LDA gives Al4PAs3 [P-4m2] an elastic Debye temperature of 418.0 K.

HSE06 gives CaLa2Au [R-3m] an elastic Debye temperature of 102.7 K.

HSEsol gives NbPt [P4/nmm] an elastic Debye temperature of 273.4 K.

PET-OMat-S+D3(BJ) (machine-learned potential) predicts that CaFeOTe [P2_1/m] has an elastic Debye temperature of 355.9 K.

HSE06 gives Ga2TaNbO8 [P2] an elastic Debye temperature of 541.1 K.

PBEsol predicts that Sr3Ga2SnPb [Imm2] has an elastic Debye temperature of 224.1 K.

HSE06 gives FrGaO2 [I-42d] an elastic Debye temperature of 260.4 K.

HSE06 gives LuNi4Sn [Cmmm] an elastic Debye temperature of 345.8 K.

optPBE-vdW predicts that IrPtAl2 [P4/mmm] has an elastic Debye temperature of 359.2 K.

PET-MAD-S 1.6 (machine-learned potential) predicts that Cu2HgSnS3Te [Cm] has an elastic Debye temperature of 220.6 K.

PET-OMat-S (machine-learned potential) predicts that LaIn2BiTe3S [Pm] has an elastic Debye temperature of 134.1 K.

MACE-MPA-0+D3(BJ) (machine-learned potential) gives BaSb2O6 (barium metaantimonate) [C2/m] an elastic Debye temperature of 359.8 K.

HSE06 predicts that PdNi2AgSn2 [Cmmm] has an elastic Debye temperature of 263.6 K.

PBEsol predicts that Zr4PtCu [Cmmm] has an elastic Debye temperature of 279.6 K.

PBEsol predicts that Hf5ZrGa2N2 [Amm2] has an elastic Debye temperature of 384.6 K.

HISS predicts that TiMo2Al9 [Fmmm] has an elastic Debye temperature of 670.6 K.